Calculated properties

crystal; space group; case; theory; average nearest-neighbour interatomic distance [angstrom]; shortest Se–X distance (X in the first shell) [angstrom]; maximum first-shell Se–neighbour separation r_max [angstrom]
monoclinic TaNSe; P21/c; +1.6% uniaxial deformation along [010], cell otherwise fixed; r2SCAN; 2.264; 2.647; 3.519